Simulation summary

Within AM05, a neutral Hf vacancy in Hf2Pt2AlSb (space group Fdd2) (24-atom cell, from the pure elements) (remark: doubtful: it includes the strain energy of another functional's geometry) is found to have a ΔEf of 4.39 eV. Within HSEsol, Sr2CuO2Br (space group R-3m) is found to have a theoretical largest spacing between adjacent energy levels near the Fermi level of 4.114 eV and a theoretical E_LUMO − E_HOMO of 4.114 eV.